Simulation summary

According to DFT-PBEsol, hexagonal intermetallic PdNi (P-6m2) has a lowest optical-branch frequency at the BZ center (negative for an imaginary mode) of 125.5 cm⁻¹. At the DFT-PBE level, trigonal intermetallic V2Mn (P-3m1) shows a lowest optical-branch frequency at the BZ center (negative for an imaginary mode) of 254.2 cm⁻¹. At the PET-MAD-S 1.6 (machine-learned potential) level, orthorhombic HfTa2C3 (hafnium tantalum carbide) (Immm) shows a lowest optical-branch frequency at the BZ center (negative for an imaginary mode) of 98.13 cm⁻¹. According to MEAM (force field), trigonal intermetallic CoNi2 (P-3m1) has a lowest optical-branch frequency at the BZ center (negative for an imaginary mode) of 141.5 cm⁻¹. At the MACE-MPA-0+D3(BJ) (machine-learned potential) level, GeSSe (P3m1) shows a lowest optical-branch frequency at the BZ center (negative for an imaginary mode) of 138.5 cm⁻¹. According to SevenNet-l3i5 (machine-learned potential), orthorhombic HgZn4Se4Te (Imm2) has a lowest optical-branch frequency at the BZ center (negative for an imaginary mode) of 28.18 cm⁻¹. At the PET-OMat-S (machine-learned potential) level, orthorhombic PbCrO4 (lead chromium oxide) (Cmmm) shows a lowest optical-branch frequency at the BZ center (negative for an imaginary mode) of 26.22 cm⁻¹. At the DFT-PBE level, TaMoN2 (P-3m1) shows a lowest optical-branch frequency at the BZ center (negative for an imaginary mode) of 162.3 cm⁻¹. At the DFT-PBEsol level, rhombohedral intermetallic CoCu (R-3m) shows a lowest optical-branch frequency at the BZ center (negative for an imaginary mode) of 134.1 cm⁻¹. At the DFT-PBEsol level, orthorhombic TaNbAsP (Imm2) shows a lowest optical-branch frequency at the BZ center (negative for an imaginary mode) of 158.2 cm⁻¹. According to DFT-PBEsol, tetragonal ordered AlP0.2As0.8 (I-4) has a lowest optical-branch frequency at the BZ center (negative for an imaginary mode) of 110.8 cm⁻¹, a mean electronic dielectric constant ε_∞ of 9.290 and a n_avg (long-wavelength limit, mean over directions) of 3.048. At the DFT-PBE level, trigonal MgCdZnO3 (magnesium cadmium zinc oxide) (P3m1) shows a lowest optical-branch frequency at the BZ center (negative for an imaginary mode) of 59.77 cm⁻¹. According to PET-OMat-S (machine-learned potential), tetragonal intermetallic Ag2CuAl (I-4m2) has a lowest optical-branch frequency at the BZ center (negative for an imaginary mode) of 102.3 cm⁻¹. At the DFT-PBEsol level, trigonal intermetallic CoPtNi (P3m1) shows a lowest optical-branch frequency at the BZ center (negative for an imaginary mode) of 92.55 cm⁻¹. At the DFT-PBE level, monoclinic intermetallic NiBi2 (C2/m) shows a lowest optical-branch frequency at the BZ center (negative for an imaginary mode) of 55.20 cm⁻¹. According to PET-MAD-S 1.6 (machine-learned potential), Cd2AsCl (P3m1) has a lowest optical-branch frequency at the BZ center (negative for an imaginary mode) of 34.49 cm⁻¹. According to DFT (LDA), Ag2HgSiTe4 (I-42m) has a lowest optical-branch frequency at the BZ center (negative for an imaginary mode) of 25.13 cm⁻¹. According to DFT-PBE, tetragonal NbW2CrP2 (niobium tungsten chromium phosphide) (P4mm) has a lowest optical-branch frequency at the BZ center (negative for an imaginary mode) of 93.41 cm⁻¹. According to DFT-PBEsol, tetragonal intermetallic ScTaRuFe (P4mm) has a lowest optical-branch frequency at the BZ center (negative for an imaginary mode) of 113.4 cm⁻¹. At the MACE-MPA-0+D3(BJ) (machine-learned potential) level, monoclinic ordered Mg0.5Cd0.5Cl2 (P2/c) shows a lowest optical-branch frequency at the BZ center (negative for an imaginary mode) of 41.74 cm⁻¹. According to DFT-PBE, tetragonal LaIrNiAs2 (lanthanum iridium nickel arsenide) (P4/nmm) has a lowest optical-branch frequency at the BZ center (negative for an imaginary mode) of 33.14 cm⁻¹. At the SevenNet-0+D3(BJ) (machine-learned potential) level, monoclinic ordered In0.6Ga0.4Sb (C2) shows a lowest optical-branch frequency at the BZ center (negative for an imaginary mode) of 45.83 cm⁻¹. At the SevenNet-0 (machine-learned potential) level, orthorhombic ordered NiGe0.5Si0.5 (Pmn2_1) shows a lowest optical-branch frequency at the BZ center (negative for an imaginary mode) of 91.67 cm⁻¹. According to MACE-MPA-0 (machine-learned potential), orthorhombic TiPtSi2 (titanium platinum silicide) (Pmn2_1) has a lowest optical-branch frequency at the BZ center (negative for an imaginary mode) of 64.71 cm⁻¹. At the MACE-MPA-0 (machine-learned potential) level, tetragonal intermetallic FeNiZnSn (P4mm) (remark: doubtful: it relaxed to a cell whose proportions differ from the given one's by over 8%) shows a lowest optical-branch frequency at the BZ center (negative for an imaginary mode) of 114.7 cm⁻¹. According to MACE-MPA-0 (machine-learned potential), rhombohedral CdInAlO4 (cadmium indium aluminum oxide) (R3m) has a lowest optical-branch frequency at the BZ center (negative for an imaginary mode) of 71.94 cm⁻¹. At the CHGNet 0.3.0+D3(BJ) (machine-learned potential) level, monoclinic ordered W0.5Mo0.5O2 (Cm) shows a lowest optical-branch frequency at the BZ center (negative for an imaginary mode) of 79.11 cm⁻¹. According to SevenNet-l3i5 (machine-learned potential), SnGeSeTe (R3m) has a lowest optical-branch frequency at the BZ center (negative for an imaginary mode) of 53.89 cm⁻¹. According to PET-MAD-S 1.6 (machine-learned potential), InGaNAs (R3m) has a lowest optical-branch frequency at the BZ center (negative for an imaginary mode) of 63.98 cm⁻¹. According to MACE-MPA-0 (machine-learned potential), W2MoSi6 (C2/m) has a lowest optical-branch frequency at the BZ center (negative for an imaginary mode) of 134.4 cm⁻¹. At the DFT (LDA) level, Cd2Hg3ZnTe6 (Cm) shows a lowest optical-branch frequency at the BZ center (negative for an imaginary mode) of 23.20 cm⁻¹. At the PET-OMat-S (machine-learned potential) level, orthorhombic CoNiGeSi (Pmm2) (remark: doubtful: it relaxed to a cell whose proportions differ from the given one's by over 8%) shows a lowest optical-branch frequency at the BZ center (negative for an imaginary mode) of 142.4 cm⁻¹.